Simulation summary

r2SCAN with HSE06's shift gives a-Ge15Se77Te8 (remark: a learned potential made the glass) a n(1550 nm) of 2.704. r2SCAN with HSE06's shift gives amorphous As25S75 (remark: a learned potential made the glass) a n(1550 nm) of 2.250. r2SCAN with HSE06's shift predicts that a-Ge7P12Sb26Se55 (remark: a learned potential made the glass) has a n(1550 nm) of 3.136. r2SCAN with HSE06's shift gives a-As8Ge11Se81 (remark: a learned potential made the glass) a n(1550 nm) of 2.641. r2SCAN with HSE06's shift predicts that amorphous Sb49Te32S19 (remark: a learned potential made the glass) has a n(1550 nm) of 4.748. r2SCAN with HSE06's shift predicts that amorphous Ga23Sb7Te70 (remark: a learned potential made the glass) has a n(1550 nm) of 4.101. r2SCAN with HSE06's shift predicts that a-Ge13Sb22Se65 (remark: a learned potential made the glass) has a n(1550 nm) of 2.851. r2SCAN with HSE06's shift gives a-Ge44S36Sb20 (remark: a learned potential made the glass) a n(1550 nm) of 4.100. r2SCAN with HSE06's shift predicts that a-As48Te52 (remark: a learned potential made the glass) has a n(1550 nm) of 4.570. r2SCAN with HSE06's shift predicts that a-Ge11In10Sb31Te48 (remark: a learned potential made the glass) has a n(1550 nm) of 5.129. r2SCAN with HSE06's shift gives amorphous As42Ge13Se45 (remark: a learned potential made the glass) a n(1550 nm) of 2.952. r2SCAN with HSE06's shift gives a-Ga8Ge18Sb16Se58 (remark: a learned potential made the glass) a n(1550 nm) of 2.970.